Simulation summary

[DFT-r2SCAN] missing Si atom near the SiO2/4H-SiC(1-100) interface, at a depth of 2.8 Å in the 4H-SiC from interface 1, site bound to 4 C (remark: one site in one model; a metastable level in HSE06; the defect moves or rebonds away from this site; the same calculation in HSE06 missed its lab check): transition level above valence band of 4H-SiC (+1/0) = 1.66 eV, transition level above valence band of 4H-SiC (0/-1) = 1.07 eV